DFT results

When monoclinic ordered Sn₀.₁₈₇₅Si₀.₃₁₂₅Ge₀.₅ [Cm] (Cm order with 29% unlike pairs) is calculated with HSE06 (remark: doubtful: it includes the strain energy of another functional's geometry), the energy relative to the Cm ordering with 50% unlike pairs is 8.786 meV/atom.